Calculated properties

Calculations on NiAl8 in #139 with r2SCAN meta-GGA yield a DOS at the Fermi level of 0.41 per eV per atom.

Calculations on Y6Sn2SbTe3 in #12 with r2SCAN+rVV10 yield a DOS at the Fermi level of 0.20 per eV per atom.

Calculations on LaCu2Ga5 in #71 with r2SCAN meta-GGA yield a DOS at the Fermi level of 0.26 per eV per atom.

With r2SCAN+rVV10, we obtain for Mg2In3Bi4 in #12 a DOS at the Fermi level of 0.32 per eV per atom.

With r2SCAN meta-GGA, we obtain for NiFeTe3 in #188 a DOS at the Fermi level of 0.64 per eV per atom.

Calculations on La5Sn3 in P63/mcm with r2SCAN meta-GGA yield a DOS at the Fermi level of 0.57 per eV per atom.

With r2SCAN meta-GGA, we obtain for LaCuAl in Pnma a DOS at the Fermi level of 0.62 per eV per atom.

Calculations on TiRu6Ga5 in #65 with r2SCAN meta-GGA yield a DOS at the Fermi level of 0.78 per eV per atom.